Computed values

r2SCAN meta-GGA run on low-density amorphous InGaZnO₄ (5.24 g/cm³), O atom (bonded to 2 Ga and 1 Zn; 3.02 Å from the defect) at an O vacancy holding two H (charge 0; as two H on metals; the missing O was bonded to 2 Ga and 1 Zn; nearest metals Ga at 1.7 Å, Ga at 1.9 Å, Zn at 3.4 Å, In at 3.9 Å and Ga at 4.1 Å) (remark: such values missed their lab check; a learned potential made the glass) finished: ¹⁷O quadrupolar coupling constant C_Q = 4.90 MHz, EFG asymmetry parameter η = 0.50
HSE06 on r2SCAN geometries run on amorphous multicomponent oxide with In, Ga and Zn cations in a mole ratio of 3:1:2, O atom (bonded to 4 In; 3.31 Å from the defect) at an O vacancy (charge 0; the missing O was bonded to 3 In and 1 Zn; nearest metals Zn at 1.5 Å, In at 2.0 Å, In at 2.4 Å, In at 2.7 Å and In at 3.4 Å) (remark: such values missed their lab check; a learned potential made the glass; includes a lasting rearrangement of the glass) finished: ¹⁷O quadrupolar coupling constant C_Q = 2.99 MHz